Computed values

A C atom (bonded to N and 2 C; one of 2 alike) of intact adsorbed benzotriazole on adsorbate-free Si(100) with buckled Si-Si dimers in a p(2×2) arrangement (coverage 0.85 × 10¹⁴ cm⁻²) was studied in r2SCAN on r2SCAN+rVV10 geometries, where its net Bader charge of the carbon atom in the ground state equals 0.46 e and its max–min spread in initial-state C 1s chemical shifts among like atoms equals 0.28 eV.
Within r2SCAN on r2SCAN+rVV10 geometries, a C atom (bonded to H and 2 C, and to Rh of the surface; C-C 1.44 to 1.46 Å, C-surface Rh 2.20 Å) of intact adsorbed Ru(EtCp)2 on bare Rh(111) (coverage 1.01 per nm²) (remark: partly dissociated, with a bond stretched by over 18%) is found to have a net Bader charge of the carbon atom in the ground state of -0.08 e, a Bader atomic charge q(C) in the core-hole final state, hole charge counted of -1.16 e and an increase in the adsorbate's Bader electron population with the core hole (an overestimate of the charge transfer) of 0.92.
Within r2SCAN on r2SCAN+rVV10 geometries, a surface C atom (bonded to 3 H, and to F of the adsorbate; 0.8 Å above the adsorbate-free surface's top heavy atom) beside reacted F2 (split into CH3F (with CH3 from the slab, with no bond to the surface) and F (on Si)) on low-cristobalite SiO<sub>2</sub>(101) with surface Si–CH<sub>3</sub> species at an areal density of 4.9 nm⁻² (coverage 0.61 × 10¹⁴ cm⁻²) (remark: other products may be lower) is found to have a net Bader charge of the carbon atom in the ground state of 0.56 e and a Bader atomic charge q(C) in the core-hole final state, hole charge counted of -0.43 e.
A C atom (bonded to 2 H, C and P; one of 3 alike) of gaseous triethylphosphine (PEt3) (molecule in vacuo) was studied in r2SCAN on r2SCAN+rVV10 geometries, where its net Bader charge of the carbon atom in the ground state equals -0.47 e and its Bader atomic charge q(C) in the core-hole final state, hole charge counted equals -1.27 e.
A C atom (bonded to O and Co, and to Ti of the surface) of intact adsorbed CoCp(CO)2 on clean TiN(100) (coverage 0.86 × 10¹⁴ cm⁻²) was studied in r2SCAN on r2SCAN+rVV10 geometries (remark: partly dissociated, with a bond stretched by over 18%), where its net Bader charge of the carbon atom in the ground state equals 0.76 e, its Bader atomic charge q(C) in the core-hole final state, hole charge counted equals 0.12 e and its increase in the adsorbate's Bader electron population with the core hole (an overestimate of the charge transfer) equals 0.88.
A C atom (bonded to 2 C and O) of intact adsorbed hexafluoroacetylacetone (enol) on bare Si0.5Ge0.5(100), with buckled dimers (p(2×2)) (coverage 0.82 per nm²) was studied in r2SCAN on r2SCAN+rVV10 geometries (remark: one random arrangement of the alloy), where its net Bader charge of the carbon atom in the ground state equals 0.62 e.
A surface C atom (bonded to 3 C; level with the surface's top heavy atom; one of 16 alike) of bare diamond(100), with symmetric dimers (2×1) was studied in r2SCAN on r2SCAN+rVV10 geometries, where its net Bader charge of the carbon atom in the ground state equals -0.03 e.
A C atom (bonded to 6 Ti at 2.02 to 2.10 Å; 2.9 Å from the defect's centre; 2.0 Å into the electrode from the electrode's outer plane) at interstitial H (4.1 Å into the electrode from the electrode's outer plane) in a stack of monoclinic HfO2(001) between Ti3AlC(001) electrodes was studied in r2SCAN (remark: one small model of the interface; the stack's own moments are left out), where its ground-state net Bader charge on the carbon atom equals -2.29 e.
Within r2SCAN on r2SCAN+rVV10 geometries, a C atom (in C2F3O2; bonded to 2 O and C) of reacted CF3COOH (split into C2F3O2 (on Al) and H (on O)) on bare, unpassivated (0001) surface of the α polymorph of Al<sub>2</sub>O<sub>3</sub> (coverage 0.73 × 10¹⁴ cm⁻²) (remark: other products may be lower; less sure, as electrons probably drifted into a level that the hole pulls down) is found to have a Bader atomic charge q(C) in the core-hole final state, hole charge counted of 0.61 e and an increase in the adsorbate's Bader electron population with the core hole (an overestimate of the charge transfer) of 0.38.
A C atom (bonded to 2 H, O and C) of intact adsorbed EtOH on bare Al(111) slab (coverage 0.91 × 10¹⁴ cm⁻²) was studied in r2SCAN on r2SCAN+rVV10 geometries (remark: the hole is probably overscreened in this small cell), where its Bader atomic charge q(C) in the core-hole final state, hole charge counted equals -0.67 e and its increase in the adsorbate's Bader electron population with the core hole (an overestimate of the charge transfer) equals 0.52.
Within r2SCAN on r2SCAN+rVV10 geometries, a C atom (in C4F3; bonded to F and 2 C, and to W of the surface) of reacted hexafluorobutadiene (split into 3 × F (on W) and C4F3 (on W)) on bare W(110) slab (coverage 0.88 × 10¹⁴ cm⁻²) (remark: other products may be lower) is found to have a net Bader charge of the carbon atom in the ground state of 0.45 e, a Bader atomic charge q(C) in the core-hole final state, hole charge counted of -0.58 e and an increase in the adsorbate's Bader electron population with the core hole (an overestimate of the charge transfer) of 0.90.
A C atom (in C14H16Ru; bonded to 3 C and Ru; one of 2 alike) of reacted Ru(EtCp)2 (split into C14H16Ru (on Ru) and 2 × H (on Ru)) on bare Ru(0001) slab (coverage 0.99 × 10¹⁴ cm⁻²) was studied in r2SCAN on r2SCAN+rVV10 geometries (remark: other products may be lower), where its net Bader charge of the carbon atom in the ground state equals -0.07 e.
A C atom (in C2H5; bonded to 3 H and C, and to Mo of the surface) of the adsorbed product of the step ZnEt2 → ZnEt* + Et* on bare Mo(110) (coverage 0.89 per nm²) was studied in r2SCAN on r2SCAN+rVV10 geometries (remark: the product may have lower forms), where its net Bader charge of the carbon atom in the ground state equals -0.04 e, its Bader atomic charge q(C) in the core-hole final state, hole charge counted equals -1.11 e and its increase in the adsorbate's Bader electron population with the core hole (an overestimate of the charge transfer) equals 0.60.
A C atom (bonded to 3 H and Si; one of 3 alike) of intact adsorbed SiMe3(OMe) on bare CoSi2(111), ending in a Si-Co-Si trilayer (coverage 0.91 per nm²) was studied in r2SCAN on r2SCAN+rVV10 geometries (remark: the hole is probably overscreened in this small cell), where its Bader atomic charge q(C) in the core-hole final state, hole charge counted equals -1.47 e and its increase in the adsorbate's Bader electron population with the core hole (an overestimate of the charge transfer) equals 0.27.
Within r2SCAN on r2SCAN+rVV10 geometries, a C atom (bonded to 2 H and C, and to 2 Ru of the surface) of intact adsorbed C2H4 on clean RuAl(110) (coverage 1.00 × 10¹⁴ cm⁻²) is found to have a net Bader charge of the carbon atom in the ground state of -0.38 e, a Bader atomic charge q(C) in the core-hole final state, hole charge counted of -1.26 e and an increase in the adsorbate's Bader electron population with the core hole (an overestimate of the charge transfer) of 0.72.
A C atom (in C8H11O2Si; bonded to 3 H and O; one of 2 alike) of the adsorbed product of the step N-H* + SiPh(OMe)3 → N-SiPh(OMe)2* + MeOH on β-Si<sub>3</sub>N<sub>4</sub>(0001) slab terminated by 6.0 NH<sub>2</sub> and 6.0 NH per square nanometer of surface (coverage 0.67 × 10¹⁴ cm⁻²) was studied in r2SCAN on r2SCAN+rVV10 geometries (remark: the product may have lower forms), where its net Bader charge of the carbon atom in the ground state equals 0.54 e, its Bader atomic charge q(C) in the core-hole final state, hole charge counted equals -0.58 e, its increase in the adsorbate's Bader electron population with the core hole (an overestimate of the charge transfer) equals 0.08 and its max–min spread in initial-state C 1s chemical shifts among like atoms equals 0.29 eV.
A C atom (in C6H16NSi; bonded to H, N and 2 C; one of 2 alike) of reacted SiH3(NiPr2) (split into C6H16NSi (on Cu) and H (on Cu)) on bare Cu(111) slab (coverage 1.14 × 10¹⁴ cm⁻²) was studied in r2SCAN on r2SCAN+rVV10 geometries (remark: other products may be lower; the hole is probably overscreened in this small cell; a charge-transfer final state, so the main line may lie higher), where its Bader atomic charge q(C) in the core-hole final state, hole charge counted equals -0.69 e and its increase in the adsorbate's Bader electron population with the core hole (an overestimate of the charge transfer) equals 0.56.
Within r2SCAN on r2SCAN+rVV10 geometries, a C atom (bonded to 2 O and C, and to O of the surface) of intact adsorbed CF3COOH on amorphous HfO2 with 6.7 OH per nm² (coverage 0.84 per nm²) (remark: one small patch, and a learned potential made the glass; at best metastable, as a reacted form is lower; a bond of the surface opens) is found to have a net Bader charge of the carbon atom in the ground state of 1.72 e, a Bader atomic charge q(C) in the core-hole final state, hole charge counted of 0.52 e and an increase in the adsorbate's Bader electron population with the core hole (an overestimate of the charge transfer) of 0.72.
The point defect C<sub>i</sub> in α-Ge (at the measured lattice, charge 0, atom: C with 3 Ge at 1.85 to 1.92 Å, part of the defect) was studied in r2SCAN (remark: the ground state's spin is unsure), where its net Bader charge on C in the ground state equals -1.36 e.
Within r2SCAN on r2SCAN+rVV10 geometries, a C atom (in C9H15Pt; bonded to 3 H and Pt; 4.0 Å above the adsorbate-free surface's top heavy atom; one of 2 alike) of the adsorbed product of the step Pt(MeCp)Me3 → C9H15Pt* + H* (Pt(MeCp)Me3 dissociates at a C-H bond of the ring's methyl) on Ir(111), with a quarter layer of O in fcc hollows (2×2) (coverage 0.98 per nm²) (remark: the product may have lower forms; a charge-transfer final state, so the main line may lie higher) is found to have a Bader atomic charge q(C) in the core-hole final state, hole charge counted of -1.05 e and an increase in the adsorbate's Bader electron population with the core hole (an overestimate of the charge transfer) of 0.67.
A C atom (bonded to 3 H and C; one of 3 alike) of intact adsorbed GaEt3 on clean NiAl(110) (coverage 1.08 × 10¹⁴ cm⁻²) was studied in r2SCAN on r2SCAN+rVV10 geometries (remark: at best metastable, as a reacted form is lower), where its net Bader charge of the carbon atom in the ground state equals -0.02 e, its Bader atomic charge q(C) in the core-hole final state, hole charge counted equals -1.11 e, its increase in the adsorbate's Bader electron population with the core hole (an overestimate of the charge transfer) equals 0.46 and its max–min spread in initial-state C 1s chemical shifts among like atoms equals 0.23 eV.
Within r2SCAN on r2SCAN+rVV10 geometries, a C atom (bonded to H, N and 2 C; C-N 1.45 Å, C-C 1.52 to 1.53 Å) of gaseous N,N'-diisopropyl-N'',N''-dimethylguanidine (Hguan) (molecule in vacuo) is found to have a net Bader charge of the carbon atom in the ground state of 0.47 e and a Bader atomic charge q(C) in the core-hole final state, hole charge counted of -0.70 e.
A C atom (bonded to 3 H and N; one of 6 alike) of gaseous tris(dimethylamido)(methyl)tin (SnMe(NMe2)3) (molecule in vacuo) was studied in r2SCAN on r2SCAN+rVV10 geometries, where its net Bader charge of the carbon atom in the ground state equals 0.35 e, its Bader atomic charge q(C) in the core-hole final state, hole charge counted equals -0.74 e and its max–min spread in initial-state C 1s chemical shifts among like atoms equals 0.17 eV.
Within r2SCAN on r2SCAN+rVV10 geometries, a C atom (in CH3Ga; bonded to 3 H and Ga) of the adsorbed product of the step O-H* + O-GaMe2* → (O)2GaMe* + CH4 (earlier: GaMe3 binds at O-H and loses Me as CH4) on amorphous InGaZnO<sub>4</sub> surface at a coverage of 6.9 OH per nm² (coverage 0.86 × 10¹⁴ cm⁻²) (remark: one small patch, and a learned potential made the glass; the surface is metastable, as it has a lower form; the product may have lower forms) is found to have a net Bader charge of the carbon atom in the ground state of -0.47 e, a Bader atomic charge q(C) in the core-hole final state, hole charge counted of -1.22 e and an increase in the adsorbate's Bader electron population with the core hole (an overestimate of the charge transfer) of 0.24.